Simulation summary

Q: What does LAK on r²SCAN geometries give for a Zn atom (bonded to 4 O; 3.34 Å from the defect) at interstitial H (charge -1; as H on metal; nearest metals In at 1.8 Å, In at 1.9 Å, Zn at 2.8 Å, Zn at 3.0 Å and Zn at 3.3 Å) in amorphous InGaZnO4 of low density (5.24 g/cm³) (remark: such values missed their lab check; a learned potential made the glass; usually not the lowest form at this charge; includes a lasting rearrangement of the glass; the sign means little, as η is near 1)?
A: The quadrupole coupling C_Q of ⁶⁷Zn is -14.1 MHz.

Task: estimate the HSE06 result for hexagonal ScZn₂ (space group No. 194) (r²SCAN geometry).
Answer: ballistic conductance per area (across the (0001) plane) 0.377 ×10¹⁵ S/m², ballistic conductance per area (across the (10-10) plane) 0.469 ×10¹⁵ S/m², ballistic conductance per area (across the (11-20) plane) 0.473 ×10¹⁵ S/m² and ballistic conductance per area (across the (10-11) plane) 0.460 ×10¹⁵ S/m²

Task: estimate the harmonic transition-state theory on RPBE//rev-vdW-DF2 result for Co(CH₂CHCH)(CO)₃(a) → Co(CO)₃(a) + CH₂CHCH(a) on the cobalt (0001) surface (remark: the saddle is mainly another motion than the bond's breaking).
Answer: log10 of the forward rate constant in s⁻¹ (200 °C) 12.5, log10 of the forward rate constant in s⁻¹ (300 °C) 12.7 and log10 of the forward rate constant in s⁻¹ (400 °C) 12.8

Task: estimate the HISS + transition-state theory with r²SCAN prefactors result for interstitial H in a non-crystalline In-Ga-Zn mixed oxide (In:Ga:Zn = 2:2:1 by moles of metal) (averaged over samples) (remark: a learned potential made the glass; the activation energy is too high, to judge by measurements).
Answer: log10 of the defect's diffusivity in cm²/s (at 100 °C, Fermi level at the conduction band minimum, with trapping at charge -1) -20.4, log10 of the defect's diffusivity in cm²/s (at 200 °C, Fermi level at the conduction band minimum, with trapping at charge -1) -16.3, log10 of the defect's diffusivity in cm²/s (at 300 °C, Fermi level at the conduction band minimum, with trapping at charge -1) -13.7 and log10 of the defect's diffusivity in cm²/s (at 400 °C, Fermi level at the conduction band minimum, with trapping at charge -1) -11.8